Computed values

Crystal	Space group	Case	Method	Electron work function [eV]
(100) Au$_4$InSb$_2$Sn surface	I4/mmm	5.6 Å slab	DFT (PBEsol)	4.46